Calculated properties

According to r2SCAN, the Ag interstitial (Ag_{i}) in alpha-quartz SiO2 (net magnetization 0 μB (q = +1), 1 μB (q = 0)) (remark: one charge is never the lowest (negative U); from an extrapolated curve; such values missed their lab check) has a Franck–Condon energy EFC in final charge state 0, from the ground-state geometry of initial charge state +1 of 1.25 eV. At the optB88-vdW//r²SCAN+rVV10 level, Mo(CO)6 adsorbed on a full inhibitor layer of hexafluoroacetylacetone (enol) (bound by Hhfac → C5HO2F6* + ½ H2; 2.6 per nm²) on bare Mo(110) surface (A = 1.54 nm² per cell) (remark: not checked against measurements) shows a non-dissociative adsorption energy (negative if bound) of -0.55 eV. According to ωB97M-V//ωB97X-D3(BJ), gaseous Hf(OMe)⁺ (singlet, cation of: methoxohafnium) has a singlet–triplet splitting ΔEST (triplet minus singlet, no ZPE) of 0.63 eV. According to optB88-vdW, B2H6 on clean C54-TiSi2(001) (coverage 0.64 per nm², reacted: 1 of its B on 1 Ti, 1 of its B on 1 Si and 1 Ti, 3 of its H on 1 Ti, rearranged, and in the adsorbate 1 B-H bond opened) (remark: not checked against measurements; the thin slab distorts; the surface is metastable, as it has a lower form; other products may be lower) has an E_ads for reactive adsorption from the gas phase (negative if exothermic) of -1.34 eV.